{"formula": "ScNb2Ru3", "sg": "P4/mmm", "xc": "DFT (LDA)", "remark": "doubtful: it includes the strain energy of another functional's geometry", "E_form [eV atom⁻¹]": -0.39}
{"formula": "monoclinic Mo₂S₃Se", "sg": "Pm", "xc": "rVV10", "E_form [eV atom⁻¹]": -0.74}
{"formula": "InAgSn8", "sg": "C222", "case": "on the lattice of AgAuSn8", "xc": "HISS", "calculated band gap [eV]": 0.00}
{"formula": "tetragonal Al₃OsMn₂", "sg": "P4/mmm", "xc": "DFT-r2SCAN", "remark": "doubtful", "average volume per atom [Å^3/atom]": 13.7}